r2SCAN (on a learned potential's structures, which DFT didn't relax again where its forces were small, with any size correction from that potential's own relaxations) gives hexagonal Sr5Al6 [P-6m2, no. 187] (ion: N, by: interstitial, directions: 1) a lowest energy barrier for long-range migration of interstitial N of 1.13 eV.